Computed values

Task: estimate the hybrid DFT (HSE06) result for O_i in a-In₂O₃ (at a site where it rests at charge 0 as a peroxide ion, with O bonded to In at 2.16 Å, In at 2.22 Å, and O bonded to In at 2.11 Å, In at 2.33 Å, In at 2.53 Å, Fermi level at the conduction band minimum, against ½O2) (remark: a learned potential made the glass; not checked against measurements, and a related check on crystals missed; one site in one model).
Answer: ΔE_f (charge 0) 0.83 eV and ΔE_f (charge -2) 0.26 eV

Task: estimate the HSE06 (relaxed in HSE06) result for interstitial O in amorphous In-Ga-Zn oxide (In:Ga:Zn = 1:1:2) (at a site where it rests at charge 0 as a peroxide ion, with O bonded to Ga at 1.93 Å, In at 2.19 Å, and O bonded to In at 2.07 Å, Zn at 2.20 Å, Fermi level at the conduction band minimum, against ½O2) (remark: a learned potential made the glass; not checked against measurements, and a related check on crystals missed; one site in one model).
Answer: ΔE_f (charge 0) 1.14 eV, ΔE_f (charge -1) 0.42 eV and ΔE_f (charge -2) -0.78 eV

Q: What does DD-PBE0 give for a substitutional fluorine impurity (F_O) in amorphous In-Ga-Zn-O of composition In:Ga:Zn = 2:3:1 (at an O site with original In–O bond lengths of 2.05, 2.08 and 2.11 Å, E_F at the CBM, referenced to ½F₂ and ½O₂) (remark: a learned potential made the glass; not checked against measurements; one site in one model)?
A: The ΔE_f (charge +1) is -0.93 eV.

Task: estimate the HISS result for fluorine incorporated in place of oxygen in an amorphous InGaZnO₄ network quenched at 3 kelvin per picosecond (O site with Zn–O = 1.99 Å and In–O = 2.03, 2.05 Å before defect formation, E_F = E_CBM, chemical potentials from ½F₂ and ½O₂) (remark: a learned potential made the glass; not checked against measurements; one site in one model).
Answer: ΔE_f (charge +1) -0.45 eV